When a single Pt adatom at an A step (with a square microfacet) of Cu(111) is calculated with DFT (PBEsol) (remark: the same calculation in r2SCAN+rVV10 missed its lab check on barriers; the adatom is metastable, as it's lower once it enters or rearranges the surface), the upper-terrace diffusion barrier (hopping) is 0.088 eV, the barrier to adatom hopping along the ascending step edge, on the lower terrace side is 0.529 eV, the barrier for adatom descent by rolling over the step edge, from the upper-edge site is 1.091 eV, the Ehrlich–Schwöbel barrier via hopping (saddle-point energy at the step minus that on the terrace) is 0.861 eV, the activation energy for step descent via the exchange mechanism, starting at the upper edge is 0.124 eV and the ΔEES for the exchange mechanism, ETS(descent) − ETS(terrace) is -0.106 eV. When a single Ir adatom at a square-microfacet (A-type) step on the Hf(0001) surface is calculated with r2SCAN+rVV10 (remark: this method missed its lab check on barriers; the slab's magnetism may be an artefact), the upper-terrace diffusion barrier (hopping) is 0.394 eV, the barrier to adatom hopping along the ascending step edge, on the lower terrace side is 0.942 eV, the Ehrlich–Schwöbel barrier via hopping (saddle-point energy at the step minus that on the terrace) is 0.292 eV and the ΔEES for the exchange mechanism, ETS(descent) − ETS(terrace) is 0.138 eV. We ran r2SCAN+rVV10 on a single Ag adatom at a square-microfacet (A-type) step on the Re(0001) surface (remark: this method missed its lab check on barriers) and found that its upper-terrace diffusion barrier (hopping) is 0.108 eV, its barrier to adatom hopping along the ascending step edge, on the lower terrace side is 0.354 eV, its barrier for adatom descent by rolling over the step edge, from the upper-edge site is 0.288 eV and its Ehrlich–Schwöbel barrier via hopping (saddle-point energy at the step minus that on the terrace) is 0.229 eV. When a single Zr adatom at a square-microfacet (A-type) step on the Co(0001) surface is calculated with RPBE (remark: the same calculation in r2SCAN+rVV10 missed its lab check on barriers), the upper-terrace diffusion barrier (hopping) is 0.164 eV, the barrier to adatom hopping along the ascending step edge, on the lower terrace side is 0.171 eV, the barrier for adatom descent by rolling over the step edge, from the upper-edge site is 0.680 eV, the Ehrlich–Schwöbel barrier via hopping (saddle-point energy at the step minus that on the terrace) is 0.934 eV, the activation energy for step descent via the exchange mechanism, starting at the upper edge is 0.303 eV and the ΔEES for the exchange mechanism, ETS(descent) − ETS(terrace) is 0.558 eV.